DFT results

C18H14CuN8O8S2 in P-1, no. 2
functional: r²SCAN+rVV10
electrons per atom (filled shells, Cu 3d): 9.2
band centre from the valence band top (filled shells, Cu 3d): -2.29 eV
electrons per atom (filled shells, C 2p): 2.3
band centre from the valence band top (filled shells, C 2p): -5.90 eV
electrons per atom (filled shells, O 2p): 4.7
band centre from the valence band top (filled shells, O 2p): -3.63 eV

Ca6ZnIn3 in P21/m, no. 11
functional: r2SCAN
states at the Fermi level: 0.33 per eV per atom